Calculated properties

- SnGeSeTe, freestanding sheet, uniaxially strained in-plane by +1.6%, normal to a shortest lattice vector: GGA-PBE (remark: doubtful) electron affinity 3.27 eV